First-principles data

## gaseous SeMe(tBu)⁻, doublet, in loosely held pieces, anion of: (tert-butyl)(methyl)selenium
ωB97X-D3(BJ) results
remark: the ion is at best metastable
minimum interatomic separation between Se and C: 1.966 Å